DFT results

Q: What does r²SCAN give for Pr<sub>2</sub>O<sub>2</sub>Te (space group I4/mmm, No. 139)?
A: The formation enthalpy is -3.1 eV/atom.